Simulation summary

cubic Mn₂AuGa in Fm-3m | DFT-r2SCAN | total magnetic moment per atom: 0.00 μB per atom
orthorhombic Hf₃MoN₆ in Cmc2₁ | DFT-r2SCAN | mass density: 9.79 g cm⁻³ | signed distance to the hull of all other phases (positive above): 50 meV atom⁻¹ | cohesive energy (E_coh): 6.74 eV per atom
2H-YCuO₂ | r²SCAN+U | calculated min. direct gap: 3.53 eV
monoclinic K₈CaSc₆GeS₁₆ in P2/m | r²SCANh | volume: 23.2 Å³/atom
orthorhombic Cu₄Mn₃FeIn₈O₂₀ in Pmm2 | r²SCAN+U | bulk modulus B: 164 GPa
orthorhombic LiV₂O₄ in Imma | r²SCAN+U | current spin polarization along the optimal direction: 0.00 % | maximum altermagnetic splitting ΔE_max: 0.00 eV | average altermagnetic spin splitting: 0.000 eV | energy of the lowest non-altermagnetic order relative to the lowest altermagnetic order: -10.2 meV per magnetic atom
rhombohedral SrSn₆ in R-3m | r²SCAN+rVV10 | ΔEf: -0.23 eV per atom
rhombohedral Ni₂FeSbO₆ in R3 | DFT-HSE06 | ΔEf: -1.52 eV per atom
rhombohedral In₂RuO₆ in R-3m | DFT-r2SCAN | calculated Eg: 0.40 eV
tetragonal TiFeAl₄ in P4/mmm | a learned potential, on a structure that the potential relaxed and DFT didn't | V_MLIP (MLIP-relaxed geometry, not DFT-relaxed): 14.41 Å³/atom | formation energy from a machine-learning potential on its own relaxed structure without DFT relaxation: -0.320 eV per atom | ΔE_MLIP vs. competing phases (MLIP-relaxed, not DFT-relaxed): 46 meV atom⁻¹
tetragonal Mn₅FeGe₂ in P-4m2, (100) slab | DFT-r2SCAN | surface energy per unit area: 1.69 J/m^2
monoclinic CuMoF₅ in C2/c | r²SCAN+U | stabilisation energy of spiral magnetic order with respect to the lowest-energy collinear order: 4.6 meV per magnetic atom | spin rotation per unit length along the spiral propagation direction: 370 ° per nm | pitch length of the magnetic spiral: 10 Å | deviation from collinearity of the nearest mutually rotated spins in the spin spiral: 34 °
monoclinic Ti₂GeWN₆ in Cc | DFT-r2SCAN | volume: 11.1 Å³/atom
rhombohedral Ge₂Te₃ in R-3m | rev-vdW-DF2 | mass density: 6.44 g cm⁻³ | signed distance to the hull of all other phases (positive above): 49 meV atom⁻¹ | D(EF): 0.60 per eV per atom
monoclinic Cu₂MoO₆ in C2/m | DFT-r2SCAN | volume: 12.7 Å³/atom
rhombohedral PtGaSi₂ in R-3m | DFT-r2SCAN | volume: 17.9 Å³/atom